{"compound": "Si: the Si(001) surface with 1 B, 2 Cl and 3 Si added, structure d09734", "method": "PBEsol", "energy relative to the starting structure [eV]": 0.00}